DFT results

monoclinic hafnia in P21/c, #14, magnesium–hydrogen defect pair (Mg_Hf–H_i), net spin 0 μB at charge +1 and 1 μB at charge 0 / HISS (remark: one charge is never the lowest (negative U); one vibration describes it poorly; the host also self-traps holes; from an extrapolated curve; such barriers missed their lab check, and real ones can be far lower) / ΔEb for h⁺ capture (Marcus), initial charge state 0: 0.29 eV
cleavage of the Mo–O bond by aqueous HF2⁻ in the MoO2(OH)-OMoO2OH cluster model of MoO3, 4 further explicit waters, etchant at 1 mol/L, an alternative to the lowest path found, a path on which the metal first binds the new group / ωB97M-V/C-PCM//B3LYP-D4 (remark: this method missed its lab check; the metal has fewer neighbors than in many solids, so may react far more easily than its film; the metal may hold too few waters; ωB97M-V's barriers on metals are below measured ones; forms with a further bridge, which can be much lower, were left out) / Gibbs energy of activation at 25 °C taken as the largest increase from the reactants or any preceding minimum: 40.5 kJ/mol